{"compound": "HfZrTi2O8", "space_group": "No. 21", "method": "DFT-PBEsol", "average distance d_avg from Hf to the 6 nearest atoms [Å]": 2.055}
{"compound": "ZnHfO3", "space_group": "No. 12", "method": "DFT-PBE", "average distance d_avg from Hf to the 6 nearest atoms [Å]": 2.117}
{"compound": "SnHf2SiO8", "space_group": "Pm", "method": "DFT-PBEsol", "average distance d_avg from Hf to the 6 nearest atoms [Å]": 2.061}
{"compound": "HfSn3Si2Ge2O16", "space_group": "No. 25", "method": "DFT-PBE", "average distance d_avg from Hf to the 6 nearest atoms [Å]": 2.071}
{"compound": "Ba4HfZr3S12", "space_group": "No. 2", "method": "DFT (r2SCAN)", "average distance d_avg from Hf to the 6 nearest atoms [Å]": 2.528}
{"compound": "SnHfSi2O8", "space_group": "P-1", "method": "DFT-PBE", "average distance d_avg from Hf to the 6 nearest atoms [Å]": 2.074}